First-principles data

We ran rev-vdW-DF2 on In6S4Se2Te3 (Cm) and found that its density is 5.516 g/cc, its average distance from each atom to its closest neighbor is 2.652 Å, its unit-cell parameter a is 21.28 Å, its unit-cell parameter b is 4.011 Å, its c is 9.998 Å and its lattice parameter β (conventional cell) is 106.7 deg.
When rhombohedral W7Co6 (R-3m) (under biaxial strain of -1.2% in the (10-10) plane) is calculated with DFT (PBEsol), the atomic volume is 12.7 Å³/atom.
We ran PBEsol+DMFT on Zr2FeCo (P4/mmm) and found that its max. long-lived d moment (PM state) is 0.464 μ_B, its instantaneous d-shell moment (maximum over sites) is 1.740 μ_B and its quasiparticle mass enhancement is 1.634.
We ran SevenNet-l3i5 (machine-learned potential) on tetragonal Y2CoPt3Si4 (P-4m2) and found that its lowest zone-center optical phonon frequency (negative if imaginary) is 59.17 cm^-1.
When monoclinic AmBr2 (P21/c) is calculated with DFT (PBEsol) (remark: doubtful), the atomic volume is 30.5 Å³/atom.
When cubic RhRu7 (Fm-3m) is calculated with DFT (PBEsol), the ΔHf is 0.09 eV/atom.
When KSnH (P21/m) is calculated with vdW-DF, the electron effective mass m* is 0.12 m_e.
We ran mTASK on monoclinic InGa6P4Sb3 (Cm) (uniaxial strain ∥ [010]: +1.5%) and found that its median optical excitation energy is 4.643 eV.